Calculated properties

When a surface Hf atom (bonded to 6 O, and to O of the adsorbate; 1.8 Å below the adsorbate-free surface's top heavy atom; one of 2 alike) beside reacted CF3COOH (split into C2F3O2 (on Hf) and H (on O)) on hydroxylated monoclinic HfO2(-111), with 2.3 terminal OH and 2.3 bridging OH per nm² (coverage 0.76 per nm²) is calculated with PBEsol ΔSCF on r2SCAN+rVV10 geometries (remark: its lab check passed, but had no case like this; other products may be lower; less sure for a transition metal in a compound), the hafnium 4f7/2 core-electron binding energy shift (ΔCEBE) from the same level in the substrate is 0.14 eV.